Task: estimate the DFT (r2SCAN) result for tetragonal Ta<sub>2</sub>TiWCo<sub>8</sub> (space group P-4m2) (at 4 GPa).
Answer: volume change -1.724 %

Task: estimate the hybrid DFT (HSE06) result for Sr4PBiS (space group I4mm) (at 3 GPa).
Answer: volume change -7.145 %